Computed values

At the HSE06 level, CuGa3Y2Zn4 [P-4m2, tetragonal] (+2% biaxial strain parallel to (100), zero out-of-plane strain) shows a mean density of states in a window of roughly ±0.2 eV centred on EF of 0.302 states/eV per atom, a strain energy of 8.615 meV per atom and a direction-averaged in-plane stress σip (positive for tension) of 3.578 GPa.
At the r2SCAN level, Ag2BaMgNb2O8 [P-3, trigonal] shows a Voigt–Reuss–Hill shear modulus of 32.76 GPa, an isotropic Young's modulus in the Voigt–Reuss–Hill (VRH) scheme of 87.59 GPa, a c11 of 147.5 GPa, a c12 of 88.08 GPa and a c13 of 51.91 GPa.
At the LDA level, CoCuS2Y4 [Amm2, orthorhombic] (+3% biaxial strain parallel to (001), zero out-of-plane strain) shows a computed bandgap energy of 0.0 eV.
According to HSE06, Mo3Se2Te6Zr [P3m1, trigonal] has a mean density of states in a window of roughly ±0.4 eV centred on EF of 0.135 states/eV per atom.
At the rev-vdW-DF2 level, C2SiTi [R3m, rhombohedral] shows a computed bandgap energy of 0.0 eV.
At the PET-OMat-S (machine-learned potential) level, Co3GaSe8V [R3m, rhombohedral] (remark: without LO-TO splitting) shows a maximum zone-center phonon frequency (no LO-TO splitting) of 336 cm^-1.
At the PBEsol level, hafnium(IV) silicate (HfSiO4) [Cmmm, orthorhombic] (biaxially strained by +2.4% in the (010) plane) (remark: doubtful: two programs disagree under PBEsol) shows a strain energy of 25.88 meV per atom.
According to HSE06, SiGe5 [P21/m] has a computed minimum direct band gap of 1.168 eV.